DFT results

| formula | functional | remark | zero-point-energy correction to the through-sheet barrier measured from the adsorption minimum [eV] |
|---|---|---|---|
| single Si atom on freestanding pristine 1L h-BN | r2SCAN+rVV10 | bonds of the sheet break open; the atom probably desorbs more easily than it passes; assumes that the spin changes freely | 0.05 |
| one silicon atom on suspended defect-free monolayer 1H-WSe₂ | r2SCAN+rVV10 | bonds of the sheet break open; new bonds form within the sheet; a trap on the path costs more to leave; the atom probably desorbs more easily than it passes; assumes that the spin changes freely | 0.03 |